{"formula": "Sc4Zn6SiGe", "sg": "Fmm2", "xc": "DFT-r2SCAN", "density of states within about 0.4 eV of the Fermi level [states/eV per atom]": 0.513}
{"formula": "Zr3NiCu2Al3", "sg": "P31m", "case": "Fe substituting for Cu, 1 in 6", "xc": "r2SCAN+rVV10", "density of states within about 0.4 eV of the Fermi level [states/eV per atom]": 0.573}
{"formula": "titanium disilicide", "sg": "P3212", "case": "zinc dopant on a titanium site, 1-in-9 replacement", "xc": "DFT-HSE06", "remark": "doubtful: the average over energy may be far from the value at the Fermi level itself, and can even change the other way", "density of states within about 0.4 eV of the Fermi level [states/eV per atom]": 0.288}
{"formula": "nickel aluminate spinel", "case": "tin dopant on an aluminum site, 1-in-16 replacement", "xc": "DFT-HSE06", "density of states within about 0.4 eV of the Fermi level [states/eV per atom]": 0.128, "spin polarisation near the Fermi level [%]": -99.98, "net spin moment of the cell [μB]": 15, "largest spin moment on one atom [μB]": 1.688}
{"formula": "Ti2CoAl2", "sg": "I4mm", "case": "neutral Ti-on-Co antisite, 25-atom cell", "xc": "DFT-PBEsol", "density of states within about 0.4 eV of the Fermi level [states/eV per atom]": 0.883}
{"formula": "Hf3Zr2N5", "sg": "I4/mmm", "case": "boron dopant on a nitrogen site (next to 1 Hf and 5 Zr), 1-in-25 replacement", "xc": "DFT-PBEsol", "density of states within about 0.4 eV of the Fermi level [states/eV per atom]": 0.314}
{"formula": "Nb3GaC2", "sg": "P63/mmc", "case": "scandium dopant on a niobium site (3-fold site), 1-in-24 replacement", "xc": "DFT-PBEsol", "density of states within about 0.4 eV of the Fermi level [states/eV per atom]": 0.327}
{"formula": "ZrRu3C", "sg": "Pm-3m", "case": "sodium dopant on a zirconium site, 1-in-8 replacement", "xc": "DFT-PBEsol", "density of states within about 0.4 eV of the Fermi level [states/eV per atom]": 0.413}
{"formula": "Y2ZnAl", "sg": "Amm2", "xc": "r2SCAN+D3(BJ)", "density of states within about 0.4 eV of the Fermi level [states/eV per atom]": 0.878}
{"formula": "HfPd6Al", "sg": "P4/mmm", "case": "zinc dopant on a palladium site (next to 4 Hf and 8 Pd), 1-in-24 replacement", "xc": "r2SCAN+rVV10", "density of states within about 0.4 eV of the Fermi level [states/eV per atom]": 0.189}
{"formula": "Ba2Pd3As3", "sg": "Immm", "case": "Sr substituting for Ba (next to 8 As and 6 Pd), 1 in 8", "xc": "EV93", "density of states within about 0.4 eV of the Fermi level [states/eV per atom]": 0.360}
{"formula": "Rh2NiAl", "sg": "P4/mmm", "xc": "HISS", "density of states within about 0.4 eV of the Fermi level [states/eV per atom]": 0.541}
{"formula": "HfTa2Nb3N6", "sg": "P-6m2", "case": "neutral interstitial carbon, 48 atoms/cell", "xc": "DFT-r2SCAN", "density of states within about 0.4 eV of the Fermi level [states/eV per atom]": 0.218}
{"formula": "body-centered tetragonal indium", "case": "mercury on a lattice site, 1-in-32 replacement", "xc": "DFT (LDA)", "density of states within about 0.4 eV of the Fermi level [states/eV per atom]": 0.427}
{"formula": "Pd3In7", "sg": "Im-3m", "case": "magnesium dopant on a palladium site, 1-in-12 replacement", "xc": "r2SCAN+D3(BJ)", "density of states within about 0.4 eV of the Fermi level [states/eV per atom]": 0.217}
{"formula": "tetragonal triuranium silicide", "case": "germanium dopant on a silicon site, with 12.5% germanium", "xc": "DFT-HSE06", "density of states within about 0.4 eV of the Fermi level [states/eV per atom]": 1.118}
{"formula": "ZrPtGe", "sg": "P63mc", "case": "aluminum dopant on a germanium site, 1-in-12 replacement", "xc": "r2SCAN+SOC", "density of states within about 0.4 eV of the Fermi level [states/eV per atom]": 0.161}
{"formula": "TmPd2In", "sg": "Fm-3m", "xc": "DFT-PBEsol", "density of states within about 0.4 eV of the Fermi level [states/eV per atom]": 2.082, "spin polarisation near the Fermi level [%]": -75.69, "largest spin moment on one atom [μB]": 1.456}
{"formula": "Sc4NiCu3", "sg": "P4/mmm", "case": "neutral scandium vacancy defect (8-fold site), 32 atoms/cell", "xc": "DFT-HSE06", "density of states within about 0.4 eV of the Fermi level [states/eV per atom]": 0.580}
{"formula": "Rb2CoNi2S4", "sg": "Fmmm", "case": "neutral S interstitial, 36-atom cell", "xc": "DFT-PBEsol", "density of states within about 0.4 eV of the Fermi level [states/eV per atom]": 0.335, "spin polarisation near the Fermi level [%]": -62.96, "net spin moment of the cell [μB]": 4, "largest spin moment on one atom [μB]": 0.901}
{"formula": "Ga4PSb3", "sg": "R3m", "xc": "DFT-r2SCAN", "density of states within about 0.4 eV of the Fermi level [states/eV per atom]": 0.042}
{"formula": "TaMo3Se6Te2", "sg": "P-6m2", "case": "indium dopant on a molybdenum site (site 2 of 2), with 16.7% indium", "xc": "DFT-HSE06", "density of states within about 0.4 eV of the Fermi level [states/eV per atom]": 0.281}
{"formula": "TaNb4Ge3", "sg": "C2/c", "xc": "MS1", "density of states within about 0.4 eV of the Fermi level [states/eV per atom]": 0.529}
{"formula": "TaSn3S4Se4", "sg": "Pm", "xc": "rVV10", "density of states within about 0.4 eV of the Fermi level [states/eV per atom]": 0.259, "shear modulus (Hill average) [GPa]": 15.52, "Young's modulus (Hill average) [GPa]": 40.37, "Poisson's ratio (Hill average)": 0.300}